Calculated properties

HSE06 run on Mg3ZnO2S2 (space group C2) finished: calculated electronic band gap = 3.46 eV
PBEsol run on W2CrMo3 (space group Amm2) finished: volume per atom = 14.8 Å3/atom
r2SCAN run on K3YLu2Te6 (space group C2/m) (remark: doubtful) finished: electron band mass = 0.48 mₑ
Stillinger-Weber (force field) run on ordered ZnS0.75Te0.25 (space group R3m), ε = -4.5% along [0001], all other strain components zero finished: lowest q = 0 optical phonon frequency ν_opt (minus sign if imaginary) = 60.24 cm^-1
PBEsol run on In2GeI4 (space group C2/m), lattice parameters set to In2SnI4 values finished: lowest q = 0 optical phonon frequency ν_opt (minus sign if imaginary) = -27.37 cm^-1, one-third of the trace of the high-frequency dielectric tensor = 6.870, n_∞ (orientational average) = 2.621
LDA run on AlPGeS (space group P3m1) finished: calculated electronic band gap = 0.53 eV
r2SCAN+D3(BJ) run on InGaS3 (space group Cmc21), +1.5% biaxial strain in the (010) plane finished: strain-induced change in total energy = 4.343 meV/atom, avg. in-plane stress (+ = tension) = 2.042 GPa
PBEsol run on Sr2As (space group I4/mmm) finished: calculated electronic band gap = 0.00 eV
HSE06 run on Sn6SiC (space group P3m1), -0.75% isotropic strain within the (0001) plane finished: D(E) averaged from about 0.2 eV below to about 0.2 eV above E_F = 0.175 states/eV per atom, strain-induced change in total energy = 1.124 meV/atom, avg. in-plane stress (+ = tension) = -0.870 GPa
LDA run on HfRuNiAl (space group F-43m) finished: D(E) averaged from about 0.2 eV below to about 0.2 eV above E_F = 0.617 states/eV per atom, mean Fermi speed = 4.221 10⁵ m/s
PBEsol run on HfPtPdCu (space group I-4m2) finished: elastic constant C13 = 167.0 GPa, elastic constant C33 = 302.8 GPa, elastic constant C44 = 97.51 GPa, direction-averaged Drude plasma frequency = 4.734 eV, basal-plane Drude plasma energy ħω_p = 4.183 eV, c-axis Drude plasma frequency = 5.678 eV
HSE06+D3(BJ) run on TaSn3Se8 (space group P2/m) finished: D(E) averaged from about 0.4 eV below to about 0.4 eV above E_F = 0.160 states/eV per atom